{"formula": "tetragonal Sn2CSi", "sg": "P-4m2, #115", "xc": "LDA", "remark": "without LO-TO splitting", "top optical phonon [cm-1]": 508}